Calculated properties

A surface Al atom (bonded to 3 O, and to Cl of the adsorbate; 0.5 Å above the adsorbate-free surface's top heavy atom) beside the adsorbed product of the step HfCl4 → HfCl3* + Cl* on bare α-Al2O3(0001) (coverage 0.73 per nm²) was studied in r²SCAN ΔSCF on r²SCAN+rVV10 geometries (remark: its lab check passed, but had no case like this; the product may have lower forms), where its core-level Al 2p3/2 binding-energy shift (relative to the substrate's own line) equals -0.89 eV, its initial-state part of the Al 2p3/2 shift (relative to the substrate's own line) equals -1.19 eV and its final-state (screening) part of the Al 2p3/2 shift (relative to the substrate's own line) equals 0.30 eV.